## CoGeMn2Th in No. 107
DFT-r2SCAN results
density: 8.75 g/cm3
cohesion energy: 4.53 eV/atom
DOS(E_F): 0.68 per eV per atom

## Be7Cr4Fe in No. 164
DFT-r2SCAN results
V/N: 9.8 Å3/atom

## Y2O2Te in I4/mmm
DFT-r2SCAN results
V/N: 19.2 Å3/atom

## Ag2AlBS4 in No. 17
DFT-r2SCAN results
net magnetic moment μ: 0.00 μB/atom

## Co2Ta3 in No. 127
DFT-r2SCAN results
density: 14.66 g/cm3
signed distance to the hull of all other phases (positive above): 178 meV/atom
cohesion energy: 6.68 eV/atom
DOS(E_F): 0.85 per eV per atom

## Ca4Mn3RuSi4 in No. 115
DFT-r2SCAN results
E_form: -0.54 eV/atom

## K2Na8O5 in No. 12
DFT-HSE06 results
calculated smallest valence-to-conduction band separation at the same k-point: 3.01 eV

## NiO2Ra in No. 63
G0W0 with the Bethe-Salpeter equation (from r2SCAN) results
G0W0-BSE energy of the first direct exciton: 1.73 eV
binding energy E_b of the lowest singlet exciton (G₀W₀ bands): 0.82 eV

## Mn2CoH5 in I4mm
r2SCAN+rVV10 results
V/N: 7.3 Å3/atom

## ClCu6IrO8 in No. 225
DFT-r2SCAN results
V/N: 11.6 Å3/atom

## Ga2Te3 in No. 44
r2SCAN+rVV10 results
net magnetic moment μ: 0.00 μB/atom

## AuCu4Gd in No. 216
DFT-r2SCAN results
net magnetic moment μ: 1.22 μB/atom

## BeH4O4Sr in No. 4
DFT-r2SCAN results
density: 3.08 g/cm3
signed distance to the hull of all other phases (positive above): 24 meV/atom
cohesion energy: 4.51 eV/atom

## MnCoRhGa in F-43m
r2SCAN with spin-orbit coupling in second variation results
r2SCAN m_orb at the site with the largest local moment: 0.015 μ_B

## Eu2O9Sc5 in No. 12
DFT-r2SCAN results
net magnetic moment μ: 0.00 μB/atom

## K2O6RuTa in No. 123
DFT-r2SCAN results
density: 6.20 g/cm3
cohesion energy: 5.45 eV/atom

## LiMn2FeO4 in Pmn21
DFT-r2SCAN results
net magnetic moment μ: 0.62 μB/atom

## RhSiY in No. 129
DFT-r2SCAN results
net magnetic moment μ: 0.10 μB/atom

## CoNa2O7P2 in No. 2
DFT-r2SCAN results
net magnetic moment μ: 0.00 μB/atom

## Al3Li2Zn3 in No. 216
DFT-r2SCAN results
net magnetic moment μ: 0.00 μB/atom

## CsRbMn2H6 in Fm-3m
r2SCAN+rVV10 results
density: 4.00 g/cm3
signed distance to the hull of all other phases (positive above): 82 meV/atom
cohesion energy: 2.38 eV/atom

## CsH3 in No. 160
an optimally tuned hybrid with spin-orbit coupling results
calculated E_gap: 5.73 eV

## CdAu2SiTe4 in I-4
r2SCAN+rVV10 results
E_form: -0.10 eV/atom

## AlCs2NaSb2 in No. 72
HSE06, on r2SCAN's cells results
HSE06 bandgap pressure coefficient dE_g/dP: 36.8 meV per GPa

## CuFSeSr in No. 129
r2SCAN+rVV10 results
E_form: -2.28 eV/atom

## IKO in No. 63
r2SCAN+rVV10 results
density: 4.19 g/cm3
signed distance to the hull of all other phases (positive above): 256 meV/atom
cohesion energy: 2.82 eV/atom

## BaBeO6Si2 in No. 4
DFT-r2SCAN results
density: 3.99 g/cm3
cohesion energy: 6.34 eV/atom

## Mg2S4Si in No. 121
DFT-r2SCAN results
density: 2.07 g/cm3

## Ta2RuPdSn2 in I-42d
DFT-PBE results
E_form: -0.24 eV/atom

## orthorhombic YMnO3 in Pnma
DFT-r2SCAN results
density: 5.65 g/cm3
signed distance to the hull of all other phases (positive above): -39 meV/atom
cohesion energy: 6.20 eV/atom
experiment: YMnO3 (hexagonal, P63cm): density = 5.14 g/cm³ (single crystal)

## pyrite-type O2Pb in No. 205
DFT-r2SCAN results
bulk modulus: 161 GPa
experiment: O2Pb (III): bulk modulus = 223 GPa

## alarsite (AlAsO4)
DFT-PBE results
E_form: -1.97 eV/atom
experiment: formation enthalpy = -1431.1 kJ/mol (298.15 K)